First-principles data

PbBiO2F (P21/m) was studied in GGA-PBEsol, where its formation energy equals -1.55 eV per atom.
AlCd2N4P (Pmn21) was studied in r2SCAN+rVV10 (remark: doubtful: it includes the strain energy of another functional's geometry), where its formation energy equals -0.65 eV per atom.
PPtY2 (Amm2) was studied in HSE, where its formation energy equals -1.52 eV per atom.
AgCuO2 (Pmna) was studied in GGA-PBEsol, where its formation energy equals -0.37 eV per atom.
Cl6Ge2Ni (P-3) was studied in DFT-LDA, where its formation energy equals -0.86 eV per atom.
Within r2SCAN+SOC, As4Cd2SiSn (I-4) (remark: doubtful: it includes the strain energy of another functional's geometry) is found to have a formation energy of -0.20 eV per atom.
Within GGA-PBEsol, AsGaIn2Sb2 (P-4m2) is found to have a formation energy of -0.11 eV per atom.
Within HSE, CdInPt2 (Pmm2) is found to have a formation energy of -0.53 eV per atom.
VZn3 (Pm-3m) was studied in vdW-DF-cx (remark: doubtful: it includes the strain energy of another functional's geometry), where its formation energy equals -0.09 eV per atom.
Within SevenNet-0 (machine-learned potential), Ga4GeNi4Si (C2/m) is found to have a formation energy of -0.39 eV per atom.
As measured, CaO2 (CaC2 type, I4/mmm) has a formation enthalpy of -157.5 kcal/mol (298 K). CaO2 (Pa-3) was studied in GGA-PBEsol, where its formation energy equals -2.04 eV per atom.
Within GGA-PBEsol, CsRbS (R-3m) is found to have a formation energy of -1.05 eV per atom.